Ag₄OS [P4̄3m, No. 215] by PBE0@PBE -> computed band gap E_g 2.64 eV
Ge3SiC2 [P3m1], at 2 GPa by LDA -> atomic volume 14.3 Å³/atom
YAuSn [F4̄3m, No. 216], at the lattice parameters of ScAuSn by PBE -> mean distance to the closest neighbouring atom 2.820 Å, mean distance d_avg of the 4 nearest atoms from the Y site 2.820 Å
ordered Hf₀.₂₅Zr₀.₇₅O₂ [Amm2, No. 38], biaxially strained by +3% in the (001) plane by PBEsol -> maximum first-shell bond length around oxygen 2.676 Å, strain perpendicular to the (001) plane -1.052 %
gallium monotelluride, 2D sheet by LDA -> ionization potential (IP) 5.11 eV
ordered Sn₀.₁₂₅Ge₀.₁₂₅Si₀.₇₅ [P4̄2m, No. 111] by MACE-MPA-0 (machine-learned potential) -> atomic volume 22.5 Å³/atom
ScYN2 [P4/mmm] by MACE-MPA-0 (machine-learned potential) -> second-order elastic constant C44 149.0 GPa, ν_H 0.192, polycrystalline longitudinal sound velocity 8.597 km s⁻¹, v_t (polycrystal) 5.310 km s⁻¹, Debye temperature from elastic wave velocities 736.1 K
Zr3Fe2Sb3P [P63/mcm] by PBE -> magnetic moment per atom 0.00 μ_B/atom
Ba3HfSn2O9 [P4/mmm] by PET-MAD-S 1.6 (machine-learned potential) -> atomic volume 14.3 Å³/atom
ZrSi₅Ge₆ [C2, No. 5] by PET-OMAD-S (machine-learned potential) -> atomic volume 22.5 Å³/atom
alpha-germanium(II) telluride, biaxially strained by +0.75% in the (0001) plane by PBE -> strain perpendicular to the (0001) plane -0.745 %
LuYO₃ [P3m1, No. 156] by PBEsol -> bulk modulus 159 GPa
NaGaS₂ [I4/mcm, No. 140] by PBEsol -> bulk modulus 36 GPa
K2Na3Ag3Se4 [Cm], +2% biaxial strain in the (001) plane by PBE (remark: doubtful) -> orientationally averaged effective hole mass (harmonic average) 0.844 mₑ
WZ gallium monoarsenide, (0001) plane strained biaxially by +3%, remaining dimensions unchanged by HSE06 -> computed lowest direct bandgap 0.596 eV; vs experiment: unstrained GaAs (sphalerite, F-43m): band gap 1.43 eV (at Γ)
RbAuC₂N₂ [R3̄, No. 148], at the lattice parameters of KAuC₂N₂ by PBE0@PBE -> computed band gap E_g 4.59 eV